Calculated properties

r²SCAN+SOC predicts that NbVAu2 [P4/mmm] has an atomic volume of 16.2 Å³ per atom.